Simulation summary

formula, symmetry, system, method, remark, specific surface energy [J m-2]
ordered Mg0.8Zn0.2Se(11-23) surface, "R3m, no. 160", -, r²SCAN, -, 0.63
AlTiNbO6, Pc, (11-1) surface, r²SCAN, -, 1.13
L10 iron platinum(100) surface, "P4/mmm, no. 123", -, r²SCAN, -, 2.26
Os1 Sb5 Ti10(112) surface, "I422, no. 97", -, r²SCAN, -, 1.51
Ba8 H1 P5(110) surface, "I-4, no. 82", -, r²SCAN+rVV10, may be polar, 0.61
La1 Nb4 O6(001) surface, "P4/mmm, no. 123", -, r²SCAN, -, 1.17
InGaAsP, R3m, (01-15) surface, r²SCAN, may be polar, 0.94
Ba2 Ga1 S5 Sb1(011) surface, "Pnma, no. 62", -, r²SCAN+rVV10, -, 0.38